[RPA@r²SCAN] rhombohedral CsYS₂ (space group R-3m): heat of formation = -2.25 eV per atom
[MACE-MPA-0 (machine-learned potential)] Au3GaSbBi (space group P21/m): heat of formation = -0.08 eV per atom
[MS2] monoclinic CaTeF₆ (space group C2/m) (remark: doubtful: it includes the strain energy of another functional's geometry): heat of formation = -2.65 eV per atom
[r2SCAN] monoclinic Nb₂MoS₈ (space group C2/m): heat of formation = -0.51 eV per atom
[r2SCAN] K3NaAg2SbBi (space group Imm2): heat of formation = -0.44 eV per atom
[HSE06] orthorhombic Au₄AgSn (space group Cmmm): heat of formation = -0.05 eV per atom
[SevenNet-0 (machine-learned potential)] Y4Ru4Ga (space group C2/m): heat of formation = -0.46 eV per atom
[OFR2] monoclinic NaTiHfTe₄ (space group Cm) (remark: doubtful: it includes the strain energy of another functional's geometry): heat of formation = -0.88 eV per atom
[PBEsol] TiWO5 (space group C2/c): heat of formation = -2.51 eV per atom
[r2SCAN] trigonal CaScMn₂Ge₂ (space group P-3m1): heat of formation = -0.52 eV per atom
[r2SCAN] tetragonal Cu₂GaScS₄ (space group I-4): heat of formation = -1.03 eV per atom
[PBEsol] MgAl2O4 (space group Cmce): heat of formation = -2.94 eV per atom; vs measured: MgAl2O4 (Fd-3m): formation enthalpy -2306.2 kJ/mol (298 K)